Calculated properties

r²SCAN+rVV10 predicts that tetragonal Mg2Sc2Zn (space group I4/mmm, No. 139) has an electronic DOS in a window of about ±0.4 eV centered on the Fermi energy of 0.767 states/eV per atom.

DFT (r2SCAN) predicts that trigonal BaSr2NbSn2O9 (space group P3m1, No. 156) (remark: doubtful: a missing or small moment may come from starting with too little spin, or none) has an electronic DOS in a window of about ±0.4 eV centered on the Fermi energy of 0.376 states/eV per atom.

TM gives hexagonal Zr3AlC2 (space group P63/mmc, No. 194) (constrained to the Ti3AlC2 lattice) an electronic DOS in a window of about ±0.4 eV centered on the Fermi energy of 0.423 states/eV per atom.

rVV10 predicts that monoclinic GeS (space group P21/m, No. 11) has an electronic DOS in a window of about ±0.4 eV centered on the Fermi energy of 0.115 states/eV per atom and a largest normal-mode wavenumber at the simulation cell's Brillouin-zone center of 392.7 cm⁻¹.

DFT (PBEsol) predicts that orthorhombic Fe2Pd7 (space group Fmmm, No. 69) has an electronic DOS in a window of about ±0.4 eV centered on the Fermi energy of 0.852 states/eV per atom, a spin polarization P close to the Fermi level of -38.60 %, a GH of 69.62 GPa, a Young's modulus E in the Hill approximation of 186.8 GPa, a maximum site-projected spin moment of 3.227 μ_B and a Poisson's ratio νH in the Hill approximation of 0.341.

optB88-vdW gives tetragonal TiPt4 (space group I4/m, No. 87) an electronic DOS in a window of about ±0.4 eV centered on the Fermi energy of 1.119 states/eV per atom.

hybrid DFT (HSE06) predicts that Ca5NbO6 (space group C2/m) (-1.2% uniaxial strain along [100]) (remark: doubtful: this method may have relaxed the cell to another structure than the given one) has an electronic DOS in a window of about ±0.4 eV centered on the Fermi energy of 0.212 states/eV per atom.

hybrid DFT (HSE06) predicts that Mg3Y6Cu2Ni (space group Cmmm) has an electronic DOS in a window of about ±0.4 eV centered on the Fermi energy of 0.561 states/eV per atom, a largest normal-mode wavenumber at the simulation cell's Brillouin-zone center of 219.7 cm⁻¹ and a mixing energy relative to MgY2Cu and MgY2Ni in the P4/mmm structure of -4.201 meV atom⁻¹.

rMS-RPBEl gives orthorhombic LaCuSi3 (space group Fmm2, No. 42) an electronic DOS in a window of about ±0.4 eV centered on the Fermi energy of 0.377 states/eV per atom.

DFT (PBEsol) predicts that tetragonal Zr3S2 (space group I4/mmm, No. 139) has an electronic DOS in a window of about ±0.4 eV centered on the Fermi energy of 0.569 states/eV per atom.

DFT (r2SCAN) predicts that ZnCd3As8 (space group P-3m1) has an electronic DOS in a window of about ±0.4 eV centered on the Fermi energy of 0.360 states/eV per atom, a largest normal-mode wavenumber at the simulation cell's Brillouin-zone center of 197.9 cm⁻¹ and a mixing energy relative to CdAs2 and ZnAs2 in the P-3m1 structure of 10.34 meV atom⁻¹.

DFT (PBEsol) gives tetragonal ScSbSe (space group P4/nmm, No. 129) an electronic DOS in a window of about ±0.4 eV centered on the Fermi energy of 0.425 states/eV per atom.

DFT (r2SCAN) gives hexagonal GdTmIn (space group P63/mmc, No. 194) an electronic DOS in a window of about ±0.4 eV centered on the Fermi energy of 1.639 states/eV per atom, a spin polarization P close to the Fermi level of -34.22 % and a maximum site-projected spin moment of 6.919 μ_B.

LDA (VWN) predicts that monoclinic Pd4Sn (space group P2/m, No. 10) has an electronic DOS in a window of about ±0.4 eV centered on the Fermi energy of 0.554 states/eV per atom.

SOGGA predicts that monoclinic Mo2WRuCN (space group C2, No. 5) has an electronic DOS in a window of about ±0.4 eV centered on the Fermi energy of 0.635 states/eV per atom and a mixing energy relative to Mo3RuCN and W3RuCN in the Imm2 structure of 9.909 meV atom⁻¹.

r²SCAN+rVV10 predicts that trigonal Y2LuCd3 (space group P-3m1, No. 164) has an electronic DOS in a window of about ±0.4 eV centered on the Fermi energy of 0.733 states/eV per atom.